crystal & symmetry & system & method & remark & result \\
\hline
Ba₂CuZn & R3m, #160 & - & MS1 & - & near-Fermi-level density of states (DOS, window half-width ≈ 0.2 eV) 0.840 states/eV per atom; ⟨vF⟩ 3.830 10⁵ m/s \\
PdCuO2 & C2/m & - & MACE-MPA-0 (machine-learned potential) & - & mean atomic volume 13.6 Å³ per atom \\
SrScNiAs₂ & I4̄m2, #119 & - & SCAN+rVV10 & - & mean atomic volume 21.2 Å³ per atom \\
W₂IrCo & I4/mmm, #139 & on the lattice of W2IrRh & PBEsol & - & near-Fermi-level density of states (DOS, window half-width ≈ 0.2 eV) 0.523 states/eV per atom; ⟨vF⟩ 6.026 10⁵ m/s; maximum atom-resolved spin moment 0.000 μB; Drude plasma energy ħω_p averaged over directions 6.275 eV; ωp (basal plane) 6.494 eV; c-axis unscreened plasma energy 5.813 eV \\
Li₃BrICl & Cc, #9 & - & r²SCAN & - & I–neighbour distance averaged over the 4 closest atoms 2.756 Å; Cl–neighbour distance averaged over the 4 closest atoms 2.399 Å \\
Ba₂ZrPbO₆ & Fm3̄m, #225 & - & LDA & - & electron effective mass m* 0.38 m₀ \\
L12 TiPd₃ & - & -1% biaxial strain in the (001) plane & SevenNet-l3i5 (machine-learned potential) & - & lowest optical-branch frequency at the BZ center (negative for an imaginary mode) 56.12 1/cm \\
BaCa₂Zn₃O₃S₃ & R3, #146 & - & WC & doubtful: it includes the strain energy of another functional's geometry & enthalpy of formation -1.86 eV per atom \\
PbTl₂Se₂O₈ & R3̄m, #166 & - & LDA & - & electron effective mass m* 0.52 m₀ \\
ScCu₂GaO₄ & P3̄m1, #164 & at 4 GPa & PBEsol & - & mean atomic volume 11.5 Å³ per atom \\
In2AlP2As & Cm & at 2 GPa & r²SCAN & - & mean atomic volume 24.1 Å³ per atom \\
Ni3In2Bi & P6/mmm & - & r²SCAN+rVV10 & - & mean atomic volume 17.4 Å³ per atom \\